Nb₄WCN₄ in P3m1, No. 156, P atom occupying a N lattice site (site 2 of 4), 1-in-16 replacement by r²SCAN => DOS near EF (about ±0.4 eV) 0.217 states/eV per atom
TaMo2Cu2Al6 in Cm, neutral Al vacancy (next to 6 Al, 2 Cu, 3 Mo and 1 Ta), 33-atom cell by GGA-PBE => DOS near EF (about ±0.4 eV) 0.510 states/eV per atom
Ni₃Ag₃Sn₂ in P4̄m2, No. 115, Fe atom occupying a Ni lattice site (site 2 of 3), 16.7% Fe-doped by GGA-PBEsol => DOS near EF (about ±0.4 eV) 0.598 states/eV per atom, spin polarisation of the electronic states near the Fermi level -13.08 %, net magnetic moment of the simulation cell (spin only) 2.393 Bohr magnetons, largest on-site spin moment 2.385 Bohr magnetons
Zr3O in P6322 by LDA => DOS near EF (about ±0.4 eV) 0.717 states/eV per atom